rock-salt ZnO, at p = 6 GPa / WC / hole mass (harmonic mean over directions): 0.749 m_e [experiment: ZnO (wurtzite, P63mc) at ambient pressure: hole mass = 0.59 m_e]